{"compound": "tetragonal CsKLi2Br4", "space_group": "I-4", "method": "DFT (r2SCAN)", "magnetic moment [μB per atom]": 0.0}
{"compound": "rhombohedral VReF6", "space_group": "R-3", "method": "DFT-PBE", "magnetic moment [μB per atom]": 0.0}
{"compound": "orthorhombic KReO4 (potassium perrhenate)", "space_group": "Cmcm", "method": "DFT (r2SCAN)", "magnetic moment [μB per atom]": 0.0}
{"compound": "tetragonal ThSbN", "space_group": "I4_1/amd", "method": "DFT (r2SCAN)", "magnetic moment [μB per atom]": 0.0}
{"compound": "monoclinic LiAlTe2 (lithium aluminum telluride)", "space_group": "P2_1/c", "method": "r2SCAN+rVV10", "magnetic moment [μB per atom]": 0.0}
{"compound": "Th3P4-type La3Te4", "method": "r2SCAN+rVV10", "magnetic moment [μB per atom]": 0.0}
{"compound": "orthorhombic UPtGe", "space_group": "Pnma", "method": "DFT-PBE", "magnetic moment [μB per atom]": 0.0}
{"compound": "monoclinic SrRuF5", "space_group": "C2/c", "method": "DFT (r2SCAN)", "magnetic moment [μB per atom]": 0.1}
{"compound": "tetragonal SbSI (antimony sulfoiodide)", "space_group": "I4_1md", "method": "DFT (r2SCAN)", "magnetic moment [μB per atom]": 0.0}
{"compound": "cubic RbUO3", "space_group": "Pm-3m", "method": "DFT (r2SCAN)", "magnetic moment [μB per atom]": 0.0}
{"compound": "Sr2ZnH6", "space_group": "Fm-3m", "method": "DFT (r2SCAN)", "magnetic moment [μB per atom]": 0.0}
{"compound": "trigonal PbBi4Te7", "space_group": "P-3m1", "method": "r2SCAN+rVV10", "magnetic moment [μB per atom]": 0.0}
{"compound": "SrMnSi2O6", "space_group": "C2", "method": "r2SCAN+U", "magnetic moment [μB per atom]": 0.0}
{"compound": "triclinic KMnHP3O10", "space_group": "P-1", "method": "r2SCAN+U", "remark": "the magnetic order is undecided", "magnetic moment [μB per atom]": 0.0}
{"compound": "cubic Co4B6O13", "space_group": "I-43m", "method": "r2SCAN+U", "magnetic moment [μB per atom]": 0.0}
{"compound": "triclinic Na3Li4Cu2Cl11", "space_group": "P-1", "method": "DFT (r2SCAN)", "magnetic moment [μB per atom]": 0.0}
{"compound": "orthorhombic TaRuOs", "space_group": "Pnma", "method": "DFT-PBE", "magnetic moment [μB per atom]": 0.0}
{"compound": "monoclinic WON", "space_group": "P2_1/m", "method": "DFT (r2SCAN)", "magnetic moment [μB per atom]": 0.0}
{"compound": "hexagonal LaRh3B2", "space_group": "P6/mmm", "method": "DFT-PBE", "magnetic moment [μB per atom]": 0.0}
{"compound": "tetragonal Sc2Pt5Be2Al", "space_group": "P4/mbm", "method": "DFT (r2SCAN)", "magnetic moment [μB per atom]": 0.0}
{"compound": "trigonal La2Mg3Bi4", "space_group": "P-3m1", "method": "r2SCAN+rVV10", "magnetic moment [μB per atom]": 0.0}
{"compound": "MnZn2", "space_group": "Fd-3m", "method": "DFT (r2SCAN)", "magnetic moment [μB per atom]": 0.0}
{"compound": "orthorhombic ZnCrS2", "space_group": "I2_12_12_1", "method": "r2SCAN+rVV10", "magnetic moment [μB per atom]": 1.0}
{"compound": "orthorhombic Si2H6Te (disilyl telluride)", "space_group": "Fmm2", "method": "r2SCAN+rVV10", "magnetic moment [μB per atom]": 0.0}
{"compound": "Heusler GdPd2In", "method": "DFT-PBE", "magnetic moment [μB per atom]": 0.0}
{"compound": "CaNi2P2", "space_group": "I4/mmm", "method": "DFT (r2SCAN)", "magnetic moment [μB per atom]": 0.0}
{"compound": "tetragonal Sr3Fe2ScO8", "space_group": "P4/mmm", "method": "DFT (r2SCAN)", "magnetic moment [μB per atom]": 0.0}
{"compound": "monoclinic Li4PbO4 (lithium orthoplumbate)", "space_group": "C2/c", "method": "DFT (r2SCAN)", "magnetic moment [μB per atom]": 0.0}
{"compound": "orthorhombic CuHgSbSe3", "space_group": "Cmc2_1", "method": "DFT (r2SCAN)", "magnetic moment [μB per atom]": 0.0}
{"compound": "tetragonal Ba2IrH5", "space_group": "P4/nmm", "method": "DFT-PBE", "magnetic moment [μB per atom]": 0.0}
{"compound": "rhombohedral Na3AuSe2", "space_group": "R-3c", "method": "HSEsol", "magnetic moment [μB per atom]": 0.0}
{"compound": "Cs4PtI2", "space_group": "Cmmm", "method": "DFT-PBE", "magnetic moment [μB per atom]": 0.0}